According to DFT (r2SCAN), Ag at the Σ19 symmetric tilt GB with boundary plane (116) and tilt axis [11̄0] in bcc Mo (solute coverage of 1.63 nm⁻²) (remark: this method missed its lab check) has a solute segregation energy from its most stable site in bulk Mo to the most favourable segregation site (negative for exothermic segregation) of -1.33 eV.